## rutile SnO2 (space group P42/mnm), (001) surface, 8.0 Å film
r2SCAN results
electron affinity χ: 5.63 eV
measured: SnO2 (P42/mnm): electron affinity 4.3 eV

## ordered W$_{0.5}$Mo$_{0.5}$S$_2$ (space group C2/m, #12), 2D sheet, 2 layers
PBE results
electron affinity χ: 4.00 eV